Simulation summary

perovskite BaTiO3 with 1 Ge for Ti in 8 formula units, stress-free, space group R3m, pseudocubic axes a ≤ b ≤ c by r2SCAN+rVV10 (remark: not checked against measurements; the cell is polar, so this may be a frozen ferroelectric's response; includes local shifts around the defects) -> ionic polarization from formal charges 17.4 μC/cm²
Al-doped rutile TiO2 with 2 Al replacing Ti and 1 O vacancy per 16 formula units, lowest arrangement found, (101) film clamped to the lattice of IrO2, space group Cm, the ideal rutile cell's axes by r2SCAN+rVV10 (remark: not checked against measurements; the rutile cell can't hold a distortion that may lower it; functionals give different space groups; for one orientation of the dopants; the cell is polar, so this may be a frozen ferroelectric's response; undoped rutile TiO2 comes out much too soft; includes local shifts around the defects) -> ionic polarization from formal charges 7.8 μC/cm²
perovskite phase of SrTiO3, (110) film at +0.5% biaxial strain, space group Cc, pseudocubic axes a ≤ b by DFT (PBEsol) (remark: not checked against measurements; functionals disagree on how polar it is; the cell is polar, so this may be a frozen ferroelectric's response; omits the quantum motion that keeps real SrTiO3 non-polar) -> ionic polarization from formal charges 15.6 μC/cm²
(Zn + Sb)-doped rutile TiO2 (8-f.u. cell, Ti sites substituted with 1 Zn and 2 Sb), lowest arrangement found, stress-free, space group Imm2, the ideal rutile cell's axes a ≤ b by DFT (PBEsol) (remark: not checked against measurements; the cell is polar, so this may be a frozen ferroelectric's response; its symmetry isn't settled; one mode may be slightly unstable; undoped rutile TiO2 comes out much too soft; includes local shifts around the defects) -> ionic polarization from formal charges 5.1 μC/cm²
anatase TiO2:Nd,Ta (1 Nd and 1 Ta at Ti sites, 8-formula-unit cell), lowest arrangement found, stress-free, space group P1, the ideal anatase cell's axes a ≤ b by DFT (PBEsol) (remark: not checked against measurements; the cell is polar, so this may be a frozen ferroelectric's response; includes local shifts around the defects) -> ionic polarization from formal charges 5.7 μC/cm²
perovskite SrTiO3 with 1 Zn_Ti and 2 Nb_Ti substitutions in 4 formula units, lowest arrangement found, stress-free, space group P1, pseudocubic axes a ≤ b ≤ c by DFT (LDA) (remark: not checked against measurements; the cell is polar, so this may be a frozen ferroelectric's response; omits the quantum motion that keeps real SrTiO3 non-polar; includes local shifts around the defects) -> ionic polarization from formal charges 6.8 μC/cm²
rutile TiO2 with 1 Be for Ti and 1 O vacancy in 12 formula units, lowest arrangement found, stress-free, space group P1, the ideal rutile cell's axes a ≤ b by DFT (PBEsol) (remark: not checked against measurements; the cell is polar, so this may be a frozen ferroelectric's response; undoped rutile TiO2 comes out much too soft; includes local shifts around the defects) -> ionic polarization from formal charges 14.7 μC/cm²
(Al, F) co-doped rutile TiO2 with 1 Al replacing Ti and 1 F replacing O in 8 formula units, lowest arrangement found, (001) film at +2% biaxial strain, space group Cm, the ideal rutile cell's axes a ≤ b by DFT (LDA) (remark: not checked against measurements; the cell is polar, so this may be a frozen ferroelectric's response; undoped rutile TiO2 comes out much too soft; includes local shifts around the defects) -> ionic polarization from formal charges 10.1 μC/cm²
8-formula-unit BaTiO3 perovskite supercell with 5 Ca substituted for Ba, one quasi-random cell, stress-free, space group Pmm2, pseudocubic axes a ≤ b ≤ c by r2SCAN+rVV10 (remark: not checked against measurements; the perovskite cell's tilts and polarity may come from its cation order; the cell is polar, so this may be a frozen ferroelectric's response; includes local shifts around the defects) -> ionic polarization from formal charges 34.1 μC/cm²
4-formula-unit SrTiO3 perovskite supercell with 1 Hf substituted for Ti, (001) film at 0% biaxial strain, space group P1, pseudocubic axes a ≤ b by r2SCAN+rVV10 (remark: not checked against measurements; for one orientation of the dopants; the cell is polar, so this may be a frozen ferroelectric's response; omits the quantum motion that keeps real SrTiO3 non-polar; includes local shifts around the defects) -> ionic polarization from formal charges 12.2 μC/cm²
perovskite phase of CaTiO3, (001) film at +1% biaxial strain, space group P21, pseudocubic axes a ≤ b by DFT (LDA) (remark: not checked against measurements; functionals disagree on how polar it is; the cell is polar, so this may be a frozen ferroelectric's response; its symmetry isn't settled) -> ionic polarization from formal charges 2.8 μC/cm²
perovskite SrHfO3 with 2 Ta for Hf and 1 Sr vacancy in 8 formula units, lowest arrangement found, stress-free, space group P1, pseudocubic axes a ≤ b ≤ c by DFT (PBEsol) (remark: not checked against measurements; the cell is polar, so this may be a frozen ferroelectric's response; includes local shifts around the defects) -> ionic polarization from formal charges 3.4 μC/cm²